r2SCAN+rVV10 run on clean GaN(10-10), reaction NH2N(CH3)2(g) → NH2* + N(CH3)2* (dissociative adsorption; NH2 goes to the N atom and N(CH3)2 to the Ga atom) at two bonded surface atoms (bare Ga and bare N), 1.32 nm² cell (remark: not checked against measurements) finished: energy of adsorption before reaction, with negative values for bound states = -2.32 eV, reaction energy with the separated reactants as the zero of energy, to the product = -2.19 eV
RPBE//r2SCAN+rVV10 run on chlorine-covered germanium (001) 2×1 surface, reaction Ge2H6(g) + Cl* → GeH3* + GeH3Cl(g) (exchange with a surface group; the two bonds swap partners) at a surface Ge atom, cell cross-section 2.56 nm² parallel to the surface (remark: not checked against measurements) finished: energy of adsorption before reaction, with negative values for bound states = 0.15 eV, reaction energy with both reactants and products at infinite separation = -0.19 eV, reaction energy excluding product desorption (separated reactants to adsorbed products) = 0.70 eV, energy needed to release the adsorbed product into the gas phase = -0.89 eV
HSE06-D3(BJ)//r2SCAN+rVV10 run on hydroxylated wz-ZnO(0001) with 5.6 bridging OH per nm², reaction O-InMe(dmp)* + H2O → O-In(OH)(dmp)* + CH4 (co-reactant's ligand exchange; following O-H* + InMe2(dmp) → O-InMe(dmp)* + CH4; the grafted In is bonded to one O and one OH of the surface; dmp = 3-dimethylaminopropyl), cell cross-section 1.08 nm² parallel to the surface (remark: not checked against measurements; the polar slab has an unscreened field; the reference surface relaxed to a lower form) finished: energy of adsorption before reaction, with negative values for bound states = -1.02 eV, reaction energy at the most stable site found, from separated reactants to separated products = -0.72 eV
RPBE//r2SCAN+rVV10 run on bare (110) surface of rutile TiO2, ligand transfer O* + SF4 → O-SF3* + F*, which hands F to a top Ti atom (originally bonded to 5 O), simulation cell with a 1.15 nm² cross-section parallel to the surface (remark: not checked against measurements; sensitive to the slab's thickness) finished: energy of adsorption before the reaction step (negative if bound) = 0.18 eV, reaction energy with the separated reactants as the zero of energy = -0.53 eV
r2SCAN+rVV10 run on amorphous Al2O3 with 7.2 F per nm², ligand transfer F* + AlCl2(CH3) → Cl* + AlFCl(CH3), which hands Cl to a top Al atom (originally bonded to 2 O and 2 F), 1.11 nm² cell (remark: not checked against measurements; one patch of a glass that a learned potential made; the surface is metastable, as it has a lower form) finished: energy of adsorption before the reaction step (negative if bound) = -1.95 eV, energy of the separated products relative to the separated reactants = -0.01 eV, E(adsorbed products) − E(separated reactants) = -1.49 eV, energy of the desorbed gaseous product relative to its adsorbed state = 1.48 eV
HSE06-D3(BJ)//r2SCAN+rVV10 run on bixbyite-structure In2O3(111) surface hydroxylated with 3.4 bridge-bonded OH per nm², reaction O-H* + InMe2Cl → O-InMeCl* + CH4 (first ligand exchange), cell cross-section 1.78 nm² parallel to the surface (remark: not checked against measurements) finished: energy of adsorption before reaction, with negative values for bound states = -2.25 eV, reaction energy with both reactants and products at infinite separation = -2.25 eV, reaction energy excluding product desorption (separated reactants to adsorbed products) = -2.37 eV, energy needed to release the adsorbed product into the gas phase = 0.12 eV
rev-vdW-DF2//r2SCAN+rVV10 run on a-SiO2 (4.1 OH/nm²), reaction O-SiMe2Cl* + H2O → O-SiMe2(OH)* + HCl (co-reactant's ligand exchange; following O-H* + SiMe2Cl2 → O-SiMe2Cl* + HCl; the grafted Si is bonded to one O of the surface), calculated in a cell of 1.45 square nanometers (remark: not checked against measurements; one patch of a glass that a learned potential made) finished: energy change on reactant adsorption (adsorbed minus separated) = -0.48 eV, E_rxn (non-interacting reactants to non-interacting products) = -0.08 eV, reaction energy from separated reactants to separated products at the most favorable site found = -0.17 eV, energy change on going from infinitely separated reactants to surface-bound products, before any desorb = -0.42 eV, energy change on desorption of the product molecule (adsorbed → gas) = 0.34 eV
RPBE//r2SCAN+rVV10 run on hydrogen-terminated silicon (110) with one Si-H bond per top-layer atom, etch step (*Si)(*SiH)2Si• + XeF2(g) → (*Si)(*SiH)2SiF + XeF(g) (the dangling bond taking F from XeF2), computational cell spanning 1.25 nm² in the surface plane (remark: not checked against measurements) finished: energy change on adsorption of the intact reactant (negative if bound) = 0.13 eV
r2SCAN+rVV10 run on H-passivated InN(0001) (2×2) surface with N adatoms, reaction Al(CH3)3(g) + H* → Al(CH3)2* + CH4(g) (exchange with a surface group; the molecule's C atom bonds to the surface group's H atom, and the rest of the molecule stays on the surface) at a surface N adatom, cell cross-section 1.30 nm² parallel to the surface (remark: not checked against measurements) finished: energy of adsorption before reaction, with negative values for bound states = -1.97 eV, reaction energy with both reactants and products at infinite separation = -1.31 eV, reaction energy excluding product desorption (separated reactants to adsorbed products) = -1.56 eV, energy needed to release the adsorbed product into the gas phase = 0.25 eV
ωB97M-V//r2SCAN+rVV10 run on AlN(0001), with three F for every four top Al atoms, ligand transfer F* + BCl3 → Cl* + BFCl2, which hands Cl to a top Al atom (originally bonded to 3 N and 3 F), 1.33 nm² cell (remark: not checked against measurements; the polar slab has an unscreened field) finished: energy of adsorption before the reaction step (negative if bound) = -2.16 eV, energy of the separated products relative to the separated reactants = -0.59 eV, E(adsorbed products) − E(separated reactants) = -2.40 eV, energy of the desorbed gaseous product relative to its adsorbed state = 1.80 eV
RPBE//r2SCAN+rVV10 run on Si0.5Ge0.5(100)-(2×1), with one H on each dimer atom, etch step (*Ge)(*Si)(*SiH)GeH + H2O(g) → (*Ge)(*Si)GeH(OH) + *SiH2 (H2O breaking the Ge-Si dimer bond), at the Ge that starts bonded to H at 1.54, Si at 2.40, Si at 2.46 and Ge at 2.44 Å, whose 2.46 Å bond breaks, 1.22 nm² cell (remark: not checked against measurements; one random arrangement of the alloy) finished: energy change on adsorption of the intact reactant (negative if bound) = 0.13 eV, product energy minus the sum of the isolated reactant energies = 0.33 eV
RPBE//r2SCAN+rVV10 run on β-Si3N4(0001) with 6.0 NH2 and 6.0 NH per nm², reaction N-H* + SiH3(NsBu2) → N-SiH3* + HNsBu2 (first ligand exchange; NsBu2 = di-sec-butylamido), 1.50 nm² cell (remark: not checked against measurements) finished: energy change on reactant adsorption (adsorbed minus separated) = 0.67 eV, E_rxn (non-interacting reactants to non-interacting products) = -0.38 eV, energy change on going from infinitely separated reactants to surface-bound products, before any desorb = 0.34 eV, energy change on desorption of the product molecule (adsorbed → gas) = -0.72 eV
ωB97M-V//r2SCAN+rVV10 run on clean (10-10) face of GaN in which one aluminum atom occupies the nearest like surface site sharing no bond with the reaction site, reaction Ga(CH3)3(g) → Ga(CH3)2* + CH3* (dissociative adsorption; Ga(CH3)2 goes to the N atom and CH3 to the Ga atom) at two bonded surface atoms (bare Ga and bare N), cell cross-section 1.32 nm² parallel to the surface (remark: not checked against measurements) finished: energy of adsorption before reaction, with negative values for bound states = -1.76 eV, reaction energy with the separated reactants as the zero of energy, to the product = -2.65 eV
rev-vdW-DF2//r2SCAN+rVV10 run on bare MgO(100), etch step SF4(g) → F (on 1 Mg) + SF3 (on 2 Mg and 1 O), with the surface's Mg-O parted (SF4 breaking its S-F bond), 1.41 nm² cell (remark: not checked against measurements; the adsorbed state is a chemically bound adduct; the path starts from an adduct) finished: energy change on adsorption of the intact reactant (negative if bound) = -1.29 eV
RPBE//r2SCAN+rVV10 run on hydroxylated β-Ga2O3(010), with 5.8 terminal OH and 5.8 bridging OH per nm², reaction O-H* + ZnCl2 → O-ZnCl* + HCl (first ligand exchange), 1.37 nm² cell (remark: not checked against measurements) finished: energy of adsorption before reaction, with negative values for bound states = -0.55 eV, reaction energy at the most stable site found, from separated reactants to separated products = -0.12 eV
RPBE//r2SCAN+rVV10 run on bare cubic TaN(100), distorted, etch step O2(g) → 2 O (each on 1 Ta) (O2 breaking its O-O bond), simulation cell with a 1.54 nm² cross-section parallel to the surface (remark: not checked against measurements; its electronic state is in doubt; the ideal slab's distortion is peculiar to this cell) finished: energy of adsorption before the reaction step (negative if bound) = -3.23 eV, reaction energy with the separated reactants as the zero of energy = -7.38 eV